interstitial F atom in the subsurface layers of the Si/Ti-terminated TiSi(210) slab, axes b < c < a, the most weakly bound atom of an adsorbed layer of 5.1 F atoms/nm² (5 per cell), with the others left on the surface, most stable site up to 2.15 Å deep by rev-vdW-DF2 → maximum displacement of a substrate atom due to all F atoms in the supercell 0.77 Å, host-lattice strain energy per cell due to all F atoms 3.22 eV
saddle-point configuration for an inward O hop at the Al-terminated NiAl(100) surface, 1.5 O atoms/nm², between its most stable site on the surface and that up to 2.15 Å deep by rev-vdW-DF2 (remark: run without spin, though it may be magnetic) → largest atomic displacement in the host lattice 0.49 Å, elastic energy of the host crystal 0.90 eV
interstitial nitrogen under the surface of ferromagnetic cobalt(0001), the most weakly bound atom of an adsorbed layer of 4.2 N atoms/nm² (2 per cell), with the others left on the surface, most stable site 2.15 to 4.3 Å deep by rev-vdW-DF2 → maximum displacement of a substrate atom due to all N atoms in the supercell 0.17 Å, host-lattice strain energy per cell due to all N atoms 0.56 eV
subsurface interstitial Si under the W(100) surface, 1.2 Si atoms/nm², most stable site 2.15 to 4.3 Å deep by rev-vdW-DF2 (remark: metastable, as a structure with a displaced host atom lies over 1 eV lower) → largest atomic displacement in the host lattice 0.58 Å, elastic energy of the host crystal 5.49 eV
atomic chlorine on Mo(111), 1.9 Cl atoms/nm², most stable site by rev-vdW-DF2 → largest atomic displacement in the host lattice 0.10 Å, elastic energy of the host crystal 0.10 eV
atomic S on the Al/Rh-terminated RhAl(110) surface, 1.3 S atoms/nm², most stable site by rev-vdW-DF2 → largest atomic displacement in the host lattice 0.17 Å, elastic energy of the host crystal 0.24 eV
transition state for diffusion of F into the N-terminated ε-TaN(10-11) surface, the most weakly bound atom of an adsorbed layer of 4.8 F atoms/nm² (4 per cell), with the others left on the surface, between its most stable site on the surface and that up to 2.15 Å deep by rev-vdW-DF2 (remark: the saddle leads to a state with a displaced host atom) → maximum displacement of a substrate atom due to all F atoms in the supercell 2.81 Å, host-lattice strain energy per cell due to all F atoms 4.57 eV
saddle-point configuration for an inward Si hop at the Al-terminated Al3Ti(110) surface, 1.4 Si atoms/nm², between its most stable site up to 2.15 Å deep and that 2.15 to 5 Å deep by rev-vdW-DF2 (remark: the saddle leads to a state with a displaced host atom) → largest atomic displacement in the host lattice 4.74 Å, elastic energy of the host crystal 3.65 eV
Sc-terminated ScSi(010) with subsurface interstitial O, axes c < a < b, the most weakly bound atom of an adsorbed layer of 10.3 O atoms/nm² (6 per cell), with the others left on the surface, most stable site up to 2.15 Å deep by rev-vdW-DF2 (remark: a whole plane shifted sideways, so it may depend on the slab's size; metastable, as a structure with another adatom moved lies lower) → maximum displacement of a substrate atom due to all O atoms in the supercell 1.30 Å, host-lattice strain energy per cell due to all O atoms 3.92 eV
saddle-point configuration for an inward F hop at the Si-terminated Mo3Si(110) surface, the most weakly bound atom of an adsorbed layer of 10.3 F atoms/nm² (7 per cell), with the others left on the surface, between its most stable site up to 2.15 Å deep and that 2.15 to 4.3 Å deep by rev-vdW-DF2 → maximum displacement of a substrate atom due to all F atoms in the supercell 0.60 Å, host-lattice strain energy per cell due to all F atoms 3.95 eV
the transition state for diffusion of N into the Ti(0001) surface, 1.9 N atoms/nm², between its most stable site on the surface and that up to 2.15 Å deep by rev-vdW-DF2 (remark: magnetic, but relaxed without spin) → largest atomic displacement in the host lattice 0.54 Å, elastic energy of the host crystal 0.81 eV
interstitial carbon in the subsurface region of stepped Ru(10-15), 1.0 C atoms/nm², most stable site up to 2.15 Å deep by rev-vdW-DF2 → largest atomic displacement in the host lattice 0.94 Å, elastic energy of the host crystal 1.81 eV
atomic N on the Si-terminated hexagonal MoSi2(10-11) surface, the most weakly bound atom of an adsorbed layer of 9.8 N atoms/nm² (7 per cell), with the others left on the surface, most stable site by rev-vdW-DF2 (remark: the layer reconstructs the surface, and other reconstructions may be lower) → maximum displacement of a substrate atom due to all N atoms in the supercell 1.76 Å, host-lattice strain energy per cell due to all N atoms 4.98 eV
subsurface interstitial H under the Si/Ti-terminated C54-TiSi2(131) surface, axes a < b < c, 1.4 H atoms/nm², most stable site up to 2.15 Å deep by rev-vdW-DF2 → largest atomic displacement in the host lattice 0.53 Å, elastic energy of the host crystal 0.38 eV
interstitial H atom in the subsurface layers of the Ni/Si-terminated NiSi(010) slab, axes b < a < c, the most weakly bound atom of an adsorbed layer of 10.4 H atoms/nm² (6 per cell), with the others left on the surface, most stable site up to 2.15 Å deep by rev-vdW-DF2 → maximum displacement of a substrate atom due to all H atoms in the supercell 0.17 Å, host-lattice strain energy per cell due to all H atoms 0.41 eV
Si-terminated ZrSi2(021) with subsurface interstitial S, axes c < a < b, 1.6 S atoms/nm², most stable site up to 2.58 Å deep by rev-vdW-DF2 (remark: metastable, as a structure with a displaced host atom lies over 1 eV lower) → largest atomic displacement in the host lattice 0.90 Å, elastic energy of the host crystal 2.67 eV